Simulation summary

Q: What does DFT (PBEsol) give for Y₂Al₃InN₆ (P1, No. 1)?
A: The m_e* is 0.30 m_e.

Q: What does DFT (r2SCAN) give for Ag₂ZnSiSSe₃ (Cm, No. 8) (+2.4% biaxial strain in the (001) plane)?
A: The m_e* is 0.15 m_e.

Task: estimate the hybrid DFT (HSE06) result for InAl₅P₂As₄ (P3m1, No. 156) (at 0.5 GPa).
Answer: m_e* 0.33 m_e

Q: What does MS-PBEl give for Cs₂LiYI₆ (Fm3̄m, No. 225) (+1% uniaxial strain along [110]) (remark: doubtful)?
A: The m_e* is 1.27 m_e.

Q: What does DFT (PBEsol) give for LiLa₂NbO₆ (P2₁/c, No. 14)?
A: The m_e* is 2.05 m_e.

Task: estimate the DFT (r2SCAN) result for MgAl₂O₄ (magnesium aluminate) (Cmcm, No. 63).
Answer: m_e* 0.38 m_e

Q: What does hybrid DFT (HSE06) give for AuInSnTe₄ (I4̄, No. 82)?
A: The m_e* is 0.09 m_e.

Task: estimate the WC result for Ca₂ScTaO₆ (Fm3̄m, No. 225).
Answer: m_e* 0.54 m_e

Task: estimate the DFT (LDA) result for SiGe7 (P-4m2) (at 6 GPa) (remark: doubtful: the gap is so narrow that the bands may be inverted).
Answer: m_e* 0.25 m_e

Q: What does DFT (r2SCAN) give for Ag₂I₄BrCl (Pm, No. 6)?
A: The m_e* is 0.64 m_e.

Q: What does HSE06+D3 give for C₂N₂Te₂ (P2₁2₁2₁, No. 19) (at 4 GPa)?
A: The m_e* is 1.21 m_e.

Task: estimate the hybrid DFT (HSE06) result for LaYO3 (R-3) (+1.5% biaxial strain in the (11-20) plane, other dimensions held).
Answer: m_e* 0.52 m_e

Q: What does HSE06+D3 give for monoclinic benzene (C₆H₆) (at 0.5 GPa)?
A: The m_e* is 1.31 m_e.

Q: What does DFT (PBEsol) give for AgAlHfSe₄ (I4̄, No. 82)?
A: The m_e* is 0.66 m_e.

Task: estimate the HISS result for CSe2 (Cmce) (at 3 GPa).
Answer: m_e* 0.65 m_e

Task: estimate the DFT (r2SCAN) result for Na2LiWO3H3 (R3).
Answer: m_e* 3.33 m_e

Q: What does MS-B86bl give for NaCaIrH6 (P4/nmm) (+1.6% biaxial strain in the (001) plane, other dimensions held)?
A: The m_e* is 0.58 m_e.

Task: estimate the DFT (r2SCAN) result for Ag₂Al₂S₃Te (C2, No. 5) (+1.6% uniaxial strain along [001]).
Answer: m_e* 0.23 m_e

Task: estimate the r2SCAN+D3(BJ) result for C₃H₃BrO₂ (Cmc2₁, No. 36) (at 3 GPa) (remark: doubtful).
Answer: m_e* 2.44 m_e

Q: What does DFT (PBEsol) give for ordered Mg₀.₅Hg₀.₅Te (Pmn2₁, No. 31)?
A: The m_e* is 0.07 m_e.

Q: What does DFT (r2SCAN) give for Y₂S₃ (yttrium sulfide) (Fddd, No. 70) (+1% biaxial strain in the (001) plane)?
A: The m_e* is 0.49 m_e.

Q: What does DFT (r2SCAN) give for BeZn₄Se₄Te (R3m, No. 160)?
A: The m_e* is 0.14 m_e.

Task: estimate the r2SCAN+D3(BJ) result for Sb2O3 (P21/m) (at 4 GPa).
Answer: m_e* 0.61 m_e

Q: What does DFT (LDA) give for Rb₃RhH₆ (Fm3̄m, No. 225)?
A: The m_e* is 0.52 m_e.

Q: What does LAK give for SrPbSn₂O₆ (I4̄2m, No. 121) (+3% biaxial strain in the (100) plane)?
A: The m_e* is 0.39 m_e.

Q: What does DFT (LDA) give for RbAlSbH (P6₃mc, No. 186)?
A: The m_e* is 0.38 m_e.

Q: What does DFT (PBEsol) give for NaNbS2 (P-6m2) (-3% biaxial strain in the (0001) plane, other dimensions held)?
A: The m_e* is 0.46 m_e.

Q: What does hybrid DFT (HSE06) give for BeZn₃S₄ (P4̄3m, No. 215)?
A: The m_e* is 0.24 m_e.

Q: What does hybrid DFT (HSE06) give for YZrNO₂ (I2₁2₁2₁, No. 24)?
A: The m_e* is 0.55 m_e.

Task: estimate the DFT (PBEsol) result for wolframite-type magnesium tungstate (P2/c, No. 13) (-0.5% biaxial strain in the (001) plane).
Answer: m_e* 2.40 m_e

Q: What does MN12-SX give for Ca₂Al₂S₅ (P3̄m1, No. 164)?
A: The m_e* is 0.32 m_e.

Task: estimate the DFT (r2SCAN) result for KS₃ (C2, No. 5).
Answer: m_e* 1.19 m_e